Simulation summary

Nb (space group Im-3m, cubic), Sc diffusion by exchange with a vacancy, on Nb's site, paired with a vacancy of Nb by r2SCAN -> QTAIM charge of Sc in the ground-state configuration 1.29 e, μ(Sc) in the lowest-energy state 0 Bohr magnetons, relaxation volume in the lowest-energy state -4.2 Å^3, nearest scandium-niobium separation in the lowest-energy state 2.89 Å